Simulation summary

Task: estimate the r2SCAN+rVV10 result for ZnGa2O4 (100) (Fd-3m) on top of InN (11-20) (P63mc).
Answer: work of separation 2.86 J/m², shortest distance across 1.90 Å and interface dipole 1.44 eV

Task: estimate the r2SCAN+rVV10 result for Tm (0001) (P63/mmc) on top of K3Bi (0001) (P63/mmc) (remark: this method failed a lab check: work of separation).
Answer: work of separation 0.58 J/m²

Task: estimate the r2SCAN+rVV10 result for SrF2 (111) (Fm-3m) on top of MoS2 monolayer (remark: this method missed its lab check).
Answer: static permittivity of the film's bulk crystal along the normal 6.49 and electronic permittivity of the film's bulk crystal along the normal 2.18

Task: estimate the r2SCAN result for a largely disordered Hf3Ru electrode on a-Al2O3, with 2 interfacial O atoms per nm² (remark: a learned potential made the glass).
Answer: work function of the parted electrode 3.739 eV and unrelaxed work of separation 3.906 J/m²